Calculated properties

amorphous zirconium hafnium yttrium oxynitride (Zr₀.₄₅Hf₀.₃₄Y₀.₂₁O₁.₆₇₆N₀.₁₄₆)
functional: DFT (r2SCAN)
remark: a learned potential made the glass
static dielectric constant: 24.2

amorphous Te₀.₄₅Ge₀.₂₁S₀.₂₁Sb₀.₁₃
functional: DFT (r2SCAN)
remark: a learned potential made the glass
static dielectric constant: 22.0

amorphous silicon aluminum oxynitride (Si₀.₈₉Al₀.₁₁O₀.₉₇₃N₀.₆₄₈)
functional: DFT (r2SCAN)
remark: a learned potential made the glass
static dielectric constant: 5.93

amorphous Al₀.₅₂Zr₀.₃₁Si₀.₁₇O₁.₇₄
functional: DFT (r2SCAN)
remark: a learned potential made the glass
static dielectric constant: 11.0